Calculated properties

crystal	case	functional	ionization energy [eV]
CaMgSbI	sheet	HLE17	6.51